formula	system	functional	remark	¹¹⁵In C_Q [MHz]
amorphous InGaZnO4 of low density (4.75 g/cm³)	In atom (bonded to 4 O and 1 H; to 5 O without the defect; 2.23 Å from the defect) at an O vacancy holding one H (charge -1; as H on metal; the missing O was bonded to 2 In and 1 Ga; nearest metals Ga at 1.8 Å, In at 2.2 Å, Zn at 2.7 Å, Ga at 3.0 Å and In at 3.2 Å)	LAK on r2SCAN geometries	such values missed their lab check, which had only other elements; a learned potential made the glass; it may ionize in a larger cell; metals trap two of the electrons, and in HSE06 such forms are almost never as stable as charge +1	243